Calculated properties

Task: estimate the DFT (r2SCAN) result for Co3Si in P63/mmc (no spin).
Answer: compression modulus 276 GPa

Task: estimate the r2SCAN+U+rVV10 result for K3CoCl5 in Pnma.
Answer: formation energy -1.85 eV/atom

Q: What does DFT (r2SCAN) give for YHf₃N₄ in Cmmm?
A: The mass density is 11.58 g cm⁻³, the signed distance to the hull of all other phases (positive above) is 40 meV per atom, the cohesive energy of the solid is 7.20 eV/atom and the DOS at E_F is 0.26 per eV per atom.

Q: What does DFT (r2SCAN) give for the ZrVMo(110) surface in Imma?
A: The surface energy per unit area is 2.51 J/m2.

Q: What does DFT (r2SCAN) give for the Hf₂CoAs(111) surface in P2₁/m?
A: The work function is 4.03 eV.

Q: What does r2SCAN+rVV10 give for HfSbTe in Immm?
A: The formation energy is -0.76 eV/atom.

Q: What does DFT (r2SCAN) give for Ti5ZnGa3 in P63/mcm?
A: The maximum local magnetic moment is 0.51 Bohr magnetons, the magnetisation μ_0M is 0.00 T, the modulus of the electron spin polarization P(E_F) is 0.00 % and the FM stabilisation energy against the most favourable competing order is -5 meV per magnetic atom.

Q: What does r2SCAN+DMFT at 600 K with a fixed double counting, paramagnetic give for ReMnIr6 in P4/mmm?
A: The DMFT-calculated electronic gap of the paramagnet is 0.0 eV, the maximum instantaneous local moment along a single axis (DMFT) is 3.38 Bohr magnetons and the largest long-lived local moment along one axis in paramagnetic DMFT is 3.09 Bohr magnetons.

Task: estimate the r2SCAN+U result for NiF₃ in R3̄.
Answer: compression modulus 57 GPa

Task: estimate the DFT (r2SCAN) result for the (11-21) surface of ScFeGe in P-62m.
Answer: surface energy per unit area 1.55 J/m2

Task: estimate the DFT (r2SCAN) result for Fe₆CoAl in R3̄m.
Answer: rigidity modulus 92 GPa and tensile modulus 234 GPa

Q: What does r2SCAN+rVV10 give for ordered Sn₀.₅Ge₀.₅Te in R3̄m?
A: The mass density is 6.41 g cm⁻³, the signed distance to the hull of all other phases (positive above) is 36 meV per atom and the cohesive energy of the solid is 3.27 eV/atom.

Q: What does DFT (r2SCAN) give for WPt2 in Immm?
A: The magnetic moment per atom is 0.00 μB/atom.

Task: estimate the DFT (r2SCAN) result for the Ti₅O₂(510) surface in C2/c.
Answer: work function 3.90 eV

Task: estimate the AFQMC on cohesion (against r2SCAN) result for Mg₂NCl in R3̄m.
Answer: auxiliary-field quantum Monte Carlo correction to the cohesive energy -0.01 eV/atom

Q: What does derived from the RPA on the spins' coupling (on r2SCAN+U's orbitals) give for Mn₃(AsO₄)₂ in P2₁/c?
A: The ΔE_RPA = E(FM) − E(lowest antiparallel order) is 7.7 meV per magnetic atom.

Q: What does hybrid DFT (HSE06) give for ScAlO3 perovskite in Pnma?
A: The calculated bandgap energy is 6.57 eV.

Q: What does hybrid DFT (HSE06) give for ZnNi9O10 in P-1 (remark: without LO-TO splitting)?
A: The ω_max(Γ) is 555 cm⁻¹.

Task: estimate the DFT (r2SCAN) result for RbCuO₂ in Cmcm.
Answer: rigidity modulus 16 GPa and tensile modulus 42 GPa

Q: What does DFT (r2SCAN) give for the ordered Ta₀.₅Nb₁.₅Ni(021) surface in Fmm2 (treated as non-magnetic)?
A: The surface energy per unit area is 2.74 J/m2.

Task: estimate the r2SCAN+DMFT at 600 K, paramagnetic result for GeV₃O₉ in Cc.
Answer: maximum instantaneous local moment along a single axis (DMFT) 1.57 Bohr magnetons and largest long-lived local moment along one axis in paramagnetic DMFT 0.83 Bohr magnetons

Task: estimate the DFT (r2SCAN) result for Na₄VO₄ in P1̄.
Answer: magnetic moment per atom 0.00 μB/atom

Q: What does DFT (r2SCAN) give for ThIr3Ga2 in P6/mmm?
A: The volume per atom is 17.4 Å3/atom.

Q: What does DFT (r2SCAN) give for La₃Co₂Sn₇ in Cmmm?
A: The mass density is 7.64 g cm⁻³, the signed distance to the hull of all other phases (positive above) is 4 meV per atom, the cohesive energy of the solid is 4.22 eV/atom and the DOS at E_F is 0.60 per eV per atom.